Simulation summary

CH3 on Cp-precovered Mo(321) (2.4 Cp/nm²), supercell area of 1.67 nm²
functional: rev-vdW-DF2
remark: this method missed its lab check on clean surfaces; the layer has a lower arrangement that the search missed; the clean surface was searched harder than the layer; the clean surface's cell may differ in width
change in adsorption energy from the clean surface (positive if weaker): 0.42 eV

CH3CHOH adsorbed on Ru(0001) precovered with 1.9 (Cp) per nm², 1.59 nm² cell
functional: RPBE//rev-vdW-DF2
remark: the same calculation in rev-vdW-DF2 missed its lab check on clean surfaces; the clean surface's cell may differ in width
change in adsorption energy from the clean surface (positive if weaker): 0.32 eV

COOH on Ir(211) in the presence of preadsorbed acac (1.6 ligands/nm²), 1.82 nm² cell, acac: acetylacetonate
functional: RPBE//rev-vdW-DF2
remark: the same calculation in rev-vdW-DF2 missed its lab check on clean surfaces; the layer has a lower arrangement that the search missed; the search may have missed a lower arrangement of the layer; the clean surface's cell may differ in width
change in adsorption energy from the clean surface (positive if weaker): -0.06 eV

H2 on F-precovered Rh(111) (11.9 F/nm²), supercell area of 1.01 nm²
functional: optB88-vdW//rev-vdW-DF2
remark: the same calculation in rev-vdW-DF2 missed its lab check on clean surfaces; it may split as it lands
change in adsorption energy from the clean surface (positive if weaker): 0.12 eV